Simulation summary

formula & space group & system & theory & remark & result & expt. \\
\hline
InGa2Sb3 & P63mc & - & DFT-LDA & - & G_Hill 26.94 GPa; Young's modulus (Voigt–Reuss–Hill average) 68.76 GPa; elastic stiffness c11 88.29 GPa; elastic stiffness c12 35.36 GPa; elastic stiffness c13 26.16 GPa; elastic stiffness c33 108.9 GPa & - \\
rhombohedral barium rhodium manganese oxide (Ba3RhMn2O9) & R3m, no. 160 & - & PET-OMat-S (machine-learned potential) & - & G_Hill 46.57 GPa; Young's modulus (Voigt–Reuss–Hill average) 119.2 GPa; elastic stiffness c11 175.8 GPa; elastic stiffness c12 55.32 GPa; elastic stiffness c13 40.07 GPa; elastic stiffness c33 189.8 GPa & - \\
trigonal GaBNP & P3m1, no. 156 & - & GGA-PBE & - & G_Hill 118.6 GPa; Young's modulus (Voigt–Reuss–Hill average) 283.3 GPa; elastic stiffness c11 334.1 GPa; elastic stiffness c12 69.26 GPa; elastic stiffness c13 43.48 GPa & - \\
triclinic ScInSnSiO7 & P1, no. 1 & - & MACE-MPA-0 (machine-learned potential) & - & G_Hill 41.51 GPa; Young's modulus (Voigt–Reuss–Hill average) 110.1 GPa; Voigt-Reuss-Hill Poisson ratio ν_VRH 0.326; polycrystalline longitudinal elastic wave velocity vl 5.855 km s⁻¹; aggregate shear-wave velocity VS 2.976 km s⁻¹; elastic Debye temperature θD 417.2 K & - \\
rhombohedral indium gold antimonide (In5Au2Sb7) & R3m, no. 160 & - & MACE-MPA-0 (machine-learned potential) & - & G_Hill 8.63 GPa; Young's modulus (Voigt–Reuss–Hill average) 24.25 GPa; elastic stiffness c11 68.90 GPa; elastic stiffness c12 35.03 GPa; elastic stiffness c13 27.56 GPa; elastic stiffness c33 64.41 GPa & - \\
rhombohedral Mg2PI & R3m, no. 160 & same cell size and shape as Mg2PBr & PBE+D3 & - & G_Hill 13.37 GPa; Young's modulus (Voigt–Reuss–Hill average) 36.38 GPa; elastic stiffness c11 77.99 GPa; elastic stiffness c12 45.70 GPa; elastic stiffness c13 22.63 GPa & - \\
orthorhombic niobium titanium silicide (NbTi3Si4) & Pmmm, no. 47 & - & PET-OMat-S (machine-learned potential) & - & G_Hill 52.83 GPa; Young's modulus (Voigt–Reuss–Hill average) 140.6 GPa & - \\
monoclinic manganese molybdenum sulfide (MnMoS3) & P2_1/m, no. 11 & - & MACE-MPA-0 (machine-learned potential) & not the ground state & G_Hill 22.66 GPa; Young's modulus (Voigt–Reuss–Hill average) 53.95 GPa; Voigt-Reuss-Hill Poisson ratio ν_VRH 0.191; polycrystalline longitudinal elastic wave velocity vl 3.567 km s⁻¹; aggregate shear-wave velocity VS 2.205 km s⁻¹; elastic Debye temperature θD 278.3 K & - \\
tetragonal Cs2GeBrI5 & I4mm, no. 107 & - & PET-OMAD-S (machine-learned potential) & - & G_Hill 4.38 GPa; Young's modulus (Voigt–Reuss–Hill average) 11.57 GPa; elastic stiffness c11 18.92 GPa; elastic stiffness c12 6.44 GPa; elastic stiffness c13 8.56 GPa; elastic stiffness c33 13.24 GPa & - \\
monoclinic tantalum niobium carbide (Ta3Nb2C5) & Cm, no. 8 & - & MACE-MPA-0 (machine-learned potential) & - & G_Hill 86.79 GPa; Young's modulus (Voigt–Reuss–Hill average) 238.2 GPa; Voigt-Reuss-Hill Poisson ratio ν_VRH 0.373; polycrystalline longitudinal elastic wave velocity vl 6.184 km s⁻¹; aggregate shear-wave velocity VS 2.787 km s⁻¹; elastic Debye temperature θD 411.9 K & - \\
rock-salt copper(I) chloride & - & - & GGA-PBEsol & - & G_Hill 10.18 GPa; Young's modulus (Voigt–Reuss–Hill average) 29.24 GPa; elastic stiffness c11 90.34 GPa; elastic stiffness c44 9.59 GPa; aggregate shear-wave velocity VS 1.393 km s⁻¹ & CuCl (F-43m): Young's modulus = 24.8 GPa; CuCl (zincblende, F-43m): shear modulus = 8.78 GPa (Hill average from single-crystal stiffnesses, ultrasonic pulse), transverse speed of sound = 1.456 km/s (Hill average from single-crystal stiffnesses, ultrasonic pulse) \\
Ta2NbC3 & Ima2 & - & MACE-MPA-0 (machine-learned potential) & - & G_Hill 56.62 GPa; Young's modulus (Voigt–Reuss–Hill average) 158.3 GPa & - \\